Crystal & Symmetry & Functional & Mean atomic volume [Å^3/atom] \\
\hline
Co$_{3}$La$_{8}$Pt$_{2}$ & C2/m, #12 & DFT-r2SCAN & 30.1 \\